## amorphous Ga-Zn oxide (Ga:Zn = 1:5), Zn atom (bonded to 5 O at 1.96 to 2.37 Å), defect-free, quenched sample 3
r2SCAN with semicore states results
remark: such values missed their lab check; a learned potential made the glass
nuclear quadrupole coupling constant C_Q of ⁶⁷Zn: -10.5 MHz

## In-Zn-O in the amorphous phase (In:Zn at. ratio 1:2), Zn atom (bonded to 4 O at 1.98 to 2.06 Å), defect-free, quenched sample 6
r2SCAN with semicore states results
remark: such values missed their lab check; a learned potential made the glass
nuclear quadrupole coupling constant C_Q of ⁶⁷Zn: 17.2 MHz

## In-Zn-O in the amorphous phase (In:Zn at. ratio 1:5), Zn atom (bonded to 5 O; to 4 O without the defect; 3.80 Å from the defect) at interstitial H (charge -1; as H on metal; nearest metals Zn at 1.6 Å, Zn at 1.7 Å, Zn at 2.4 Å, Zn at 2.5 Å and In at 3.1 Å)
DFT-r2SCAN results
remark: such values missed their lab check; a learned potential made the glass; usually not the lowest form at this charge
nuclear quadrupole coupling constant C_Q of ⁶⁷Zn: -21.2 MHz
asymmetry ηQ of the quadrupole coupling tensor: 0.68

## amorphous InGaZnO4, Zn atom (bonded to 4 O; 2.47 Å from the defect) at interstitial H (charge -1; as H on metal; nearest metals Zn at 1.6 Å, In at 1.9 Å, Zn at 2.5 Å, Ga at 3.5 Å and Ga at 3.5 Å)
DFT-r2SCAN results
remark: such values missed their lab check; a learned potential made the glass; usually not the lowest form at this charge
nuclear quadrupole coupling constant C_Q of ⁶⁷Zn: 21.7 MHz
asymmetry ηQ of the quadrupole coupling tensor: 0.85

## In-Zn-O in the amorphous phase (In:Zn at. ratio 1:3), Zn atom (bonded to 4 O; to 5 O without the defect; 2.47 Å from the defect) at an O vacancy (charge +2; the missing O was bonded to 2 In and 2 Zn; nearest metals In at 2.4 Å, In at 2.5 Å, Zn at 2.5 Å, Zn at 2.9 Å and Zn at 2.9 Å)
DFT-r2SCAN results
remark: such values missed their lab check; a learned potential made the glass; the sign means little, as η is near 1
nuclear quadrupole coupling constant C_Q of ⁶⁷Zn: 12.1 MHz
asymmetry ηQ of the quadrupole coupling tensor: 0.94

## In-Zn-O in the amorphous phase (In:Zn at. ratio 2:1), Zn atom (bonded to 4 O; to 5 O without the defect; 2.23 Å from the defect) at an O vacancy with one H 4.4 Å away (charge -1; as H on metal; the missing O was bonded to 2 In and 2 Zn; the metals nearest to the vacant site are In at 1.8 Å, In at 2.0 Å, Zn at 2.2 Å, Zn at 3.2 Å and In at 3.5 Å)
HSE06 on r2SCAN geometries results
remark: such values missed their lab check; a learned potential made the glass; the structure isn't a minimum in HSE06; it may ionize in a larger cell; metals trap two of the electrons, and in HSE06 such forms are almost never as stable as charge +1
nuclear quadrupole coupling constant C_Q of ⁶⁷Zn: 47.6 MHz

## Ga-Zn-O in the amorphous phase (Ga:Zn at. ratio 2:1), Zn atom (bonded to 4 O; 3.45 Å from the defect) at an O vacancy with one H 2.6 Å away (charge -1; as H on metal; the missing O was bonded to 3 Ga; the metals nearest to the vacant site are Ga at 1.4 Å, Ga at 1.6 Å, Ga at 2.2 Å, Ga at 3.4 Å and Zn at 3.4 Å)
DFT-r2SCAN results
remark: such values missed their lab check; a learned potential made the glass; metals trap two of the electrons
nuclear quadrupole coupling constant C_Q of ⁶⁷Zn: -19.2 MHz
asymmetry ηQ of the quadrupole coupling tensor: 0.88

## amorphous In-Ga-Zn oxide (In:Ga:Zn = 1:3:2), Zn atom (bonded to 4 O at 1.92 to 2.11 Å), defect-free, quenched sample 6
LAK on r2SCAN geometries results
remark: such values missed their lab check; a learned potential made the glass
nuclear quadrupole coupling constant C_Q of ⁶⁷Zn: 19.8 MHz